Simulation summary

Within r²SCAN, the B dopant occupying Si site 4 in plane 2 of an amorphous Ti0.50Si0.50 contact to Si (1 Ti and 4 Si nearest neighbors, sample 7) is found to have an excess volume introduced by the dopant of -11.3 Å³, a residual ΔE after dopant removal of 0.0022 eV and a magnitude of the irreversible volume change left after dopant removal of 0.14 Å³. Ga substituting for Ge in plane 3 (site 3, 2 Ge and 2 Si neighbors) at the a-Ti0.50(Si,Ge)0.50/Si0.5Ge0.5 interface, sample 10 was studied in HSE06 + SOC, where its segregation energy E_seg from the bulk equals -0.55 eV and its electron injection barrier shift equals 0.330 eV.